Computed values

compound  symmetry  system  functional  remark  result
ordered Hf2.5Zr0.5C2N  P3m1  neutral C vacancy defect (site 3 of 4), 48-atom cell, from the pure elements  DFT (PBEsol)  -  ΔEf 1.6 eV
Ti3MnPd4  P4/mmm  neutral Ti vacancy defect (14-fold site), 32-atom cell  DFT (r2SCAN)  -  DOS within ~0.4 eV of EF 0.702 states/eV per atom; spin polarisation of the electronic states near the Fermi level -14.70 %; M_tot per cell 5.097 Bohr magnetons; largest atomic spin magnetic moment 2.581 Bohr magnetons
CsPtF6 (11-20) surface  R-3m  4.0 Å film  hybrid DFT (HSE06)  -  theoretical band gap Eg 0.0 eV
B4PAsSb2  Pmm2  neutral P interstitial, 64-atom cell  DFT (r2SCAN)  doubtful: the moment doesn't fit the electron count, so bands are partly filled on this k-mesh  M_tot per cell 0.503 Bohr magnetons; largest atomic spin magnetic moment 0.050 Bohr magnetons
Hf2GaC  R3m  -  hybrid DFT (HSE06)  -  DOS within ~0.4 eV of EF 0.232 states/eV per atom
Y5NiSe4  I4/m  Se-site S, 1 in 12  DFT (r2SCAN)  -  substitution energy E_sub -0.4 eV
ordered Zn0.875Hg0.125Se0.25Te0.5S0.25  P1  -  DFT (r2SCAN)  doubtful: it includes the strain energy of another functional's geometry  enthalpy of mixing ΔH_mix from the Cm end members Zn4SeTe2S and Hg4SeTe2S 1.008 meV/atom
Hf4MoC5  R-3m  -  TM  -  DOS within ~0.4 eV of EF 0.219 states/eV per atom
C14 Be2W  P63/mmc  neutral Be vacancy (site 2 of 2), 36-atom cell, W-rich  DFT (r2SCAN)  -  ΔEf 2.5 eV
Y2RhSi2 (0 1 0) surface  C2/m  8.3 Å film  DFT (r2SCAN)  -  WF 3.8 eV
Pt5Pd3  P4/mmm  (110) surface, 3.9 Å film  DFT (r2SCAN)  -  WF 5.6 eV
BaZnGa (11-20) surface  P63/mmc  10.9 Å film  DFT (r2SCAN)  -  DOS within ~0.2 eV of EF 0.873 states/eV per atom
ordered MoSe1.5Te0.5  -  Se-site S (site 2 of 3) in a sheet, 1 in 18  DFT-LDA  doubtful  valence band maximum below the vacuum level 5.5 eV
K2TlSbCl6  R3  neutral K vacancy defect (site 2 of 2), 30-atom cell, from the pure elements  DFT-LDA  doubtful: it includes the strain energy of another functional's geometry  ΔEf 4.3 eV
ordered Cd0.25Hg0.75Se  P-43m  -  PBE0-1/3  -  theoretical band gap Eg 1.4 eV
zinc-blende CdTe  F-43m  Si substituting for Te, 1 in 16  DFT (PBEsol)  doubtful  M_tot per cell 0.222 Bohr magnetons; largest atomic spin magnetic moment 0.025 Bohr magnetons
Bi2Sb4Se3Te6  Cm  -  HSE06+D3(BJ)  -  me* 0.10 mₑ
RhCu2Al3 (11-20) surface  P-3m1  6.3 Å film  DFT (PBEsol)  -  surface formation energy 1.5 J m⁻²
NiBiO4 (1 1 0) surface  I41md  4.7 Å film  HISS  doubtful: this k-mesh is coarse for a metal  valence band maximum below the vacuum level 8.8 eV
LaPd6Bi  P4/mmm  Pd-site Ni (next to 4 La and 8 Pd), 1 in 24  DFT (PBEsol)  -  DOS within ~0.4 eV of EF 0.382 states/eV per atom
W2IrCo  P4/mmm  neutral Ir vacancy defect, 32-atom cell, from the pure elements  DFT (PBEsol)  -  ΔEf 4.0 eV
Ca2Ni2GaC (1 0 0) surface  Immm  8.0 Å film  hybrid DFT (HSE06)  -  WF 3.5 eV
GaAl5P3As3  Pm  neutral antisite Ga on the Al sublattice (site 2 of 5), 24-atom cell  PBE0-1/3  -  theoretical widest band gap in the vicinity of the Fermi level 3.200 eV; theoretical electronic gap between occupied and empty levels 3.200 eV
YB4  P4/mbm  In substituting for Y, 1 in 8  DFT (r2SCAN)  doubtful: it includes the strain energy of another functional's geometry  substitution energy E_sub 5.5 eV
ScCo4Sb2  P42/mnm  (100) surface, 10.9 Å film  DFT-LDA  -  WF 4.7 eV
In3GaAlSb5  Imm2  (100) surface, 6.8 Å film  vdW-DF3-opt1  doubtful: it includes the strain energy of another functional's geometry  surface formation energy 0.6 J m⁻²
WPd12  Im-3  Zn substituting for Pd, 1 in 24  HSEsol  -  DOS within ~0.4 eV of EF 0.566 states/eV per atom
ScZrBi  P4/nmm  -  DFT (PBEsol)  without LO-TO splitting  highest Γ-point phonon frequency 236 1/cm
Cu8Al  I4/mmm  (100) surface, 7.6 Å film  DFT (r2SCAN)  -  average nearest-neighbor distance 2.474 Å; separation of the film's two opposite outermost atomic planes 6.157 Å; closest atom–atom distance 2.454 Å
IrPd3Zn4  P4/mmm  -  DFT (PBEsol)  -  volume per atom 14 Å3/atom
YIrAsO  P4/nmm  neutral Ir vacancy defect, 32-atom cell, from the pure elements  hybrid DFT (HSE06)  doubtful: it includes the strain energy of another functional's geometry  ΔEf 0.6 eV
CsHg2InSe4  I222  (001) surface, 13.8 Å film  DFT (PBEsol)  -  conduction band minimum below the vacuum level 4.1 eV